DFT results

Calculations on schafarzikite-type zinc antimonite with r²SCAN with independent particles and HSE06's gap, at long wavelengths yield a long-wave birefringence by independent particles of 0.057 and a long-wave refractive index by independent particles of 2.08.
Calculations on Ga$_2$GeTe$_4$ [I4] with an independent-particle absorption spectrum (r²SCAN+rVV10, shifted to HSE06's gap) yield a long-wave birefringence by independent particles of 0.135, a spread of the onset of absorption between polarisations of 0.32 eV, a long-wave refractive index by independent particles of 3.58, an electronic permittivity by independent particles of 12.81, a limiting solar efficiency of a film 50 nm thick of 12.0 % and a calculated height of the onset of absorption above the band gap of 0.57 eV.
With r²SCAN+U with independent particles and r²SCAN+U's gap, at long wavelengths, we obtain for SrCu$_2$O$_3$ [Cmmm] a long-wave birefringence by independent particles of 0.942 and a long-wave refractive index by independent particles of 2.45.